crystal	system	theory	remark	ΔE_form at ε_vol = -1.5% (hydrostatic), q = +2, EF at VBM [meV]	ΔE_form at ε_vol = +1.5% (hydrostatic), q = +2, EF at VBM [meV]	strain-induced shift in formation energy under -2% in-plane biaxial strain on (001), q = +2, EF = E_VBM [meV]	strain-induced shift in formation energy under +2% in-plane biaxial strain on (001), q = +2, EF = E_VBM [meV]	change in defect formation energy at -1% strain under uniaxial stress along [100] for charge state +2, most favorable orientation, Fermi level at the VBM [meV]	change in defect formation energy at +1% strain under uniaxial stress along [100] for charge state +2, most favorable orientation, Fermi level at the VBM [meV]
4H-SiC	Cl replacing C complexed with Ti replacing Si, ground-state structure at each charge state q	HSE	not checked against measurements	332	-327	1230	-876	328	-155